DFT results

According to DFT-r2SCAN, the (101) surface of Sr₄SnP (P4/mmm, #123) (film thickness 13.1 Å) has an average nearest-neighbor distance of 3.246 Å, a slab thickness d between the centres of the outermost atoms of 11.38 Å and a closest atom–atom distance of 3.189 Å.
According to DFT-r2SCAN, the (010) surface of VNiGe (P21/m) (4.0 Å film) has an average nearest-neighbor distance of 2.226 Å, a slab thickness d between the centres of the outermost atoms of 2.514 Å and a closest atom–atom distance of 1.961 Å.
According to DFT-r2SCAN, the (110) surface of Y₂HfN₃ (I4/mmm, #139) (film thickness 9.5 Å) has an average nearest-neighbor distance of 2.252 Å, a slab thickness d between the centres of the outermost atoms of 7.185 Å and a closest atom–atom distance of 2.106 Å.
According to DFT-r2SCAN, the (110) surface of Sr2InSn (Fm-3m) (5.6 Å film) has an average nearest-neighbor distance of 3.420 Å, a slab thickness d between the centres of the outermost atoms of 3.330 Å and a closest atom–atom distance of 3.403 Å.
According to DFT-r2SCAN, the (100) surface of In₃N₂P (Imm2, #44) (film thickness 5.6 Å) has an average nearest-neighbor distance of 2.173 Å, a slab thickness d between the centres of the outermost atoms of 4.631 Å and a closest atom–atom distance of 2.066 Å.
At the DFT-r2SCAN level, the (010) surface of Ca₃Cu₂O₅ (Immm, #71) (film thickness 5.7 Å) shows an average nearest-neighbor distance of 2.037 Å, a slab thickness d between the centres of the outermost atoms of 4.103 Å and a closest atom–atom distance of 1.866 Å.
According to DFT-PBEsol, the (11-20) surface of In₅As₂Sb₃ (R-3m, #166) (film thickness 6.1 Å) has an average nearest-neighbor distance of 2.836 Å, a slab thickness d between the centres of the outermost atoms of 5.561 Å and a closest atom–atom distance of 2.720 Å.
According to DFT-PBEsol, the (100) surface of ScCoFeGe2 (I-4m2) (3.9 Å film) has an average nearest-neighbor distance of 2.352 Å, a slab thickness d between the centres of the outermost atoms of 3.614 Å and a closest atom–atom distance of 2.307 Å.
According to rVV10, a sheet of TiVPtSe6 (Cm) (2 layers) has an average nearest-neighbor distance of 2.504 Å, a distance between the outermost atomic planes of 9.333 Å and an average interlayer spacing of 6.062 Å.
According to DFT-r2SCAN, the (010) surface of HfTa₂C₂ (Immm, #71) (film thickness 4.3 Å) has an average nearest-neighbor distance of 2.177 Å, a slab thickness d between the centres of the outermost atoms of 2.454 Å and a closest atom–atom distance of 2.126 Å.
At the DFT-r2SCAN level, the (11-20) surface of PdNiAuIn₂ (P3m1, #156) (film thickness 8.8 Å) shows an average nearest-neighbor distance of 2.609 Å, a slab thickness d between the centres of the outermost atoms of 7.185 Å and a closest atom–atom distance of 2.521 Å.
According to DFT-PBEsol, the (100) surface of Ir₃Co (Imm2, #44) (film thickness 6.7 Å) has an average nearest-neighbor distance of 2.523 Å, a slab thickness d between the centres of the outermost atoms of 5.162 Å and a closest atom–atom distance of 2.422 Å.
According to DFT-PBEsol, the (010) surface of Y₂CuGe₆ (Amm2, #38) (film thickness 4.0 Å) has an average nearest-neighbor distance of 2.547 Å, a slab thickness d between the centres of the outermost atoms of 3.527 Å and a closest atom–atom distance of 2.375 Å.
According to DFT-HSE06, the (001) surface of Ag₂SO₃ (P2₁/c, #14) (film thickness 4.7 Å) has an average nearest-neighbor distance of 1.735 Å, a slab thickness d between the centres of the outermost atoms of 4.325 Å and a closest atom–atom distance of 1.471 Å.
According to DFT-r2SCAN, the (10-10) surface of Ni₂CuIn₂ (P-3m1, #164) (film thickness 3.6 Å) has an average nearest-neighbor distance of 2.433 Å, a slab thickness d between the centres of the outermost atoms of 2.665 Å and a closest atom–atom distance of 2.359 Å.
According to DFT-r2SCAN, the (100) surface of Fr2WOCl5 (I4mm) (10.7 Å film) has an average nearest-neighbor distance of 2.518 Å, a slab thickness d between the centres of the outermost atoms of 10.47 Å and a closest atom–atom distance of 1.703 Å.
According to DFT-r2SCAN, the (100) surface of In₅Ge (Cmmm, #65) (film thickness 10.6 Å) has an average nearest-neighbor distance of 3.074 Å, a slab thickness d between the centres of the outermost atoms of 8.807 Å and a closest atom–atom distance of 2.913 Å.
At the DFT-r2SCAN level, the (010) surface of BaNiF4 (Cmc21) (7.2 Å film) shows an average nearest-neighbor distance of 2.088 Å, a slab thickness d between the centres of the outermost atoms of 5.502 Å and a closest atom–atom distance of 1.934 Å.
At the DFT-PBEsol level, the (100) surface of MnNi₃ (I4/mmm, #139) (film thickness 7.0 Å) (remark: not the ground state) shows an average nearest-neighbor distance of 2.420 Å, a slab thickness d between the centres of the outermost atoms of 5.487 Å and a closest atom–atom distance of 2.397 Å.
According to DFT-r2SCAN, the (001) surface of WRu₂ (I4₁/amd, #141) (film thickness 11.7 Å) has an average nearest-neighbor distance of 2.644 Å, a slab thickness d between the centres of the outermost atoms of 9.783 Å and a closest atom–atom distance of 2.584 Å.
At the DFT-r2SCAN level, the (100) surface of TiPt₃ (I4/mmm, #139) (film thickness 9.7 Å) shows an average nearest-neighbor distance of 2.679 Å, a slab thickness d between the centres of the outermost atoms of 7.816 Å and a closest atom–atom distance of 2.587 Å.
At the DFT-r2SCAN level, the (110) surface of Nb₅V (C2/m, #12) (film thickness 6.1 Å) shows an average nearest-neighbor distance of 2.617 Å, a slab thickness d between the centres of the outermost atoms of 4.825 Å and a closest atom–atom distance of 2.528 Å.
At the DFT-r2SCAN level, the (100) surface of CaGe3 (I4/mmm) (7.6 Å film) shows an average nearest-neighbor distance of 2.663 Å, a slab thickness d between the centres of the outermost atoms of 6.725 Å and a closest atom–atom distance of 2.493 Å.
At the DFT-r2SCAN level, the (001) surface of YZr₅Zn₆ (Immm, #71) (film thickness 21.2 Å) shows an average nearest-neighbor distance of 2.864 Å, a slab thickness d between the centres of the outermost atoms of 19.10 Å and a closest atom–atom distance of 2.821 Å.
At the DFT-r2SCAN level, the (001) surface of CrNi₂ (I4/mmm, #139) (film thickness 5.3 Å) shows an average nearest-neighbor distance of 2.419 Å, a slab thickness d between the centres of the outermost atoms of 3.394 Å and a closest atom–atom distance of 2.419 Å.
At the DFT-r2SCAN level, the (001) surface of Au4Al (P213) (13.8 Å film) shows an average nearest-neighbor distance of 2.623 Å, a slab thickness d between the centres of the outermost atoms of 12.72 Å and a closest atom–atom distance of 2.525 Å.
According to DFT-r2SCAN, the (110) surface of VMn₂Co (Fm-3m, #225) (film thickness 8.0 Å) (remark: doubtful) has an average nearest-neighbor distance of 2.500 Å, a slab thickness d between the centres of the outermost atoms of 6.523 Å and a closest atom–atom distance of 2.460 Å.
At the DFT-HSE06 level, the (11-20) surface of Ca4N2ClI (R-3m) (7.4 Å film) shows an average nearest-neighbor distance of 2.464 Å, a slab thickness d between the centres of the outermost atoms of 7.080 Å and a closest atom–atom distance of 2.222 Å.
At the DFT-r2SCAN level, the (010) surface of InAl₂Sb₃ (Imm2, #44) (film thickness 6.7 Å) shows an average nearest-neighbor distance of 2.697 Å, a slab thickness d between the centres of the outermost atoms of 5.136 Å and a closest atom–atom distance of 2.663 Å.
According to DFT-r2SCAN, the (100) surface of Zn3SSeTe (Imm2) (4.0 Å film) has an average nearest-neighbor distance of 2.345 Å, a slab thickness d between the centres of the outermost atoms of 3.857 Å and a closest atom–atom distance of 2.239 Å.
At the r2SCAN+rVV10 level, a nanosheet of SnGeO₃ (P2₁/c, #14) (2-layer) shows an average nearest-neighbor distance of 1.833 Å, a distance between the outermost atomic planes of 12.39 Å and an average interlayer spacing of 6.652 Å.
According to DFT-r2SCAN, the (001) surface of Sc₃Hf₂N₄ (C2/m, #12) (film thickness 6.7 Å) has an average nearest-neighbor distance of 2.149 Å, a slab thickness d between the centres of the outermost atoms of 5.120 Å and a closest atom–atom distance of 2.074 Å.